Simulation summary

O2 as a molecular interstitial in an amorphous oxide with cation composition Ga:Zn = 2:1, defect charge state 0, spin-1 O2 molecule, neither O metal-bound; r2SCAN (remark: a learned potential made the glass); d(O–O): 1.205 Å; highest harmonic vibrational frequency of the defect atoms (host fixed): 1608 1/cm; mean Bader charge on those oxygen atoms: -0.03 e
interstitial O2 in an amorphous In–Ga–Zn oxide with atomic ratio In:Ga:Zn = 2:1:2, charge -1, as a superoxide ion, with O bonded to Zn at 2.17 Å, Zn at 2.44 Å, and O bonded to In at 2.23 Å, In at 2.52 Å; r2SCAN (remark: a learned potential made the glass); d(O–O): 1.331 Å; highest harmonic vibrational frequency of the defect atoms (host fixed): 1137 1/cm; mean Bader charge on those oxygen atoms: -0.42 e